Calculated properties

At the LDA (VWN) level, BaIn5 (P6/mmm, hexagonal) shows a near-Fermi-level density of states (DOS, window half-width ≈ 0.2 eV) of 0.509 states/eV per atom.

According to SCAN, TaNi (P4/nmm) (on the lattice of TaPd) has a near-Fermi-level density of states (DOS, window half-width ≈ 0.2 eV) of 0.558 states/eV per atom and a Fermi-surface average of vF of 4.301 10⁵ m/s.

According to SCAN+rVV10, Al5N2AsSb2 (Cm, monoclinic) has a near-Fermi-level density of states (DOS, window half-width ≈ 0.2 eV) of 0.105 states/eV per atom.

According to LAK, TaNbMo3 (I4mm, tetragonal) has a near-Fermi-level density of states (DOS, window half-width ≈ 0.2 eV) of 0.555 states/eV per atom.